{"formula": "AuAg₄Sb", "sg": "P2/m", "xc": "MACE-MPA-0 (machine-learned potential)", "volume [A^3/atom]": 19}
{"formula": "CoAlSi", "sg": "P2₁/m", "xc": "hybrid DFT (HSE06)", "density of states within about 0.2 eV of the Fermi energy [states/eV per atom]": 0.379}
{"formula": "HfTaV", "sg": "Imma", "xc": "hybrid DFT (HSE06)", "volume [A^3/atom]": 18}
{"formula": "ZrTi3N2", "sg": "Amm2", "xc": "TM", "E_f [eV per atom]": -1.3}
{"formula": "VTa₄TiC₆", "sg": "P-3m1", "xc": "HISS", "volume [A^3/atom]": 10}
{"formula": "NbPd₂", "sg": "Immm", "case": "-2% (100) biaxial strain", "xc": "hybrid DFT (HSE06)", "remark": "without LO-TO splitting", "highest-frequency Γ mode without LO–TO splitting [cm^-1]": 217}
{"formula": "HfV₂O₇", "sg": "Pa-3", "xc": "DFT (r2SCAN)", "E_f [eV per atom]": -2.9}
{"formula": "SrBaAsCl", "sg": "R3m", "xc": "hybrid DFT (HSE06)", "calculated Eg^dir [eV]": 2.038}
{"formula": "Ti2NbZn", "sg": "I4/mmm", "xc": "DFT (PBEsol)", "minimum optical phonon frequency ω_min at the Γ point (imaginary modes negative) [cm^-1]": 161.3}
{"formula": "ordered PbS₀.₂₅Se₀.₂₅Te₀.₅", "sg": "Pmm2", "xc": "DFT (r2SCAN)", "cell parameter a [Å]": 4.441, "unit-cell edge length b [Å]": 6.348, "c lattice constant [Å]": 8.940, "calculated density [g/cm^3]": 7.873, "mean distance to the closest neighbouring atom [Å]": 3.068}
{"formula": "ScHfCu₄", "sg": "P4/mmm", "xc": "hybrid DFT (HSE06)", "remark": "without LO-TO splitting", "highest-frequency Γ mode without LO–TO splitting [cm^-1]": 247}
{"formula": "GeSbSe₃", "sg": "R-3", "case": "+0.5% uniaxial deformation along [1-100]", "xc": "PET-OMat-S+D3(BJ) (machine-learned potential)", "ΔE vs. the undeformed cell [meV per atom]": 0.112, "applied uniaxial stress (σ > 0 for tension) [GPa]": 0.269}
{"formula": "ScInSe₂", "sg": "P6₃/mmc", "case": "+2% (0001) biaxial strain", "xc": "B1WC", "volume [A^3/atom]": 25}
{"formula": "ordered Zr₀.₂₅Ti₀.₇₅Sb₀.₅P₀.₅", "sg": "P3m1", "xc": "MS-B86bl", "calculated Eg [eV]": 0.0}
{"formula": "Ca₂LaRuO₆", "sg": "P-1", "xc": "hybrid DFT (HSE06)", "remark": "not the ground state", "calculated Eg [eV]": 2.2}
{"formula": "MgGeSbAsO₈", "sg": "Cm", "xc": "DFT (r2SCAN)", "volume [A^3/atom]": 12}
{"formula": "La₃As₂S", "sg": "Immm", "xc": "vdW-DF3-opt1", "density of states within about 0.2 eV of the Fermi energy [states/eV per atom]": 0.296}
{"formula": "AlLa2Y", "sg": "P4mm", "xc": "DFT (PBEsol)", "elastic stiffness constant C13 [GPa]": 32.04, "elastic stiffness constant C33 [GPa]": 39.51, "elastic stiffness constant C44 [GPa]": 36.52, "direction-averaged Drude plasma frequency [eV]": 3.483, "bare in-plane plasma frequency ωp,ab [eV]": 3.833, "unscreened plasma frequency along c [eV]": 2.647}
{"formula": "L12 PtPd₃", "sg": "Pm-3m", "case": "-3% (001) biaxial strain", "xc": "PET-OMat-S (machine-learned potential)", "minimum optical phonon frequency ω_min at the Γ point (imaginary modes negative) [cm^-1]": 118.0}
{"formula": "ordered Ag₂AuTa₀.₅Nb₀.₅S₄", "sg": "P-4m2", "case": "-1% (001) biaxial strain", "xc": "hybrid DFT (HSE06)", "minimum optical phonon frequency ω_min at the Γ point (imaginary modes negative) [cm^-1]": 19.79}
{"formula": "Fe₄TiSi₃", "sg": "P4/mmm", "xc": "DFT (PBEsol)", "E_f [eV per atom]": -0.7}
{"formula": "LiAgSr₂As₂", "sg": "P-4m2", "xc": "SOGGA", "volume [A^3/atom]": 23}
{"formula": "SnPbGe₂Te₆", "sg": "P312", "case": "+1% (0001) biaxial strain", "xc": "mBEEF", "density of states within about 0.2 eV of the Fermi energy [states/eV per atom]": 0.270}
{"formula": "MgCd₅Te₆", "sg": "R3", "xc": "DFT (r2SCAN)", "E_f [eV per atom]": -0.6}